| formula | system | functional | remark | net Co growth per cycle (200 °C) [atoms/nm²] | net Si growth per cycle (200 °C) [atoms/nm²] |
|---|---|---|---|---|---|
| thermal ALD of CoSi2 on Co/Si-terminated CoSi2(110) from Co(EtCp)2, then SiH3CH3 | doses: 10 Pa for 2 s then 100 Pa for 10 s, with 5 s purges | a mean-field microkinetic model on RPBE//rev-vdW-DF2 (worse than guessing on published processes) | this model missed its lab check; growth from the precursor alone may be false; the model has no sink for the precursor's carbon, so any that stays limits growth; no growth of CoSi2, with solid C favoured; that may be false, as this functional puts deposition too far uphill | 0.00 | 0.00 |